DFT results

AsLu₂Te in P6₃/mmc; PBEsol; volume per atom 24.2 Å3/atom
TaPt2Pd in Pmmn; vdW-DF-C09; DOS within ~0.2 eV of EF 0.431 states/eV per atom
CmPt₂ in Fd3̄m, under 3 GPa; N12; volume per atom 18.5 Å3/atom
CdMnTe2 in Cm; PBEsol; volume per atom 31.7 Å3/atom
CsCl-type AlIr, uniaxially strained by -0.75% along [001]; OFR2; strain energy per atom 0.811 meV atom⁻¹; stress along the uniaxial loading direction (positive for tension) -2.272 GPa
intermetallic Cs₂AuBi in Cmcm; PBEsol; volume per atom 42.4 Å3/atom
Bi₂Ga₇P₂Sb₃ in R3m; optPBE-vdW; volume per atom 28.6 Å3/atom
PbHgSeTe in P2/m; vdW-DF2; volume per atom 33.6 Å3/atom